[r2SCAN] SiC in Cmc21: E_f = -0.22 eV atom⁻¹; vs experiment: SiC (3C, F-43m): formation enthalpy -62.7 kJ/mol (298 K)
[HSEsol] BeP2 in Pna21: E_f = -0.39 eV atom⁻¹